Computed values

Compound  Space group  System  Functional  Surface energy per unit area [J/m²]
SF4  Fdd2  (210) surface  r2SCAN+rVV10  0.1